DFT results

| formula | space group | method | shortest interatomic distance [Å] |
|---|---|---|---|
| Zr2RhAu6 | C2/m | r²SCAN | 2.725 |
| monoclinic NiSi2Zr2 | No. 12 | r²SCAN | 2.272 |
| MgCdTe2 | Cm | HSE06 | 2.796 |
| Ag2TeO3 | P21/c | r²SCAN | 1.886 |
| monoclinic CsFS2Th | No. 11 | HSE06 | 2.185 |
| monoclinic C5Ta2Zr4 | No. 12 | r²SCAN | 2.146 |
| monoclinic Bi4CaY3 | No. 13 | r²SCAN | 3.137 |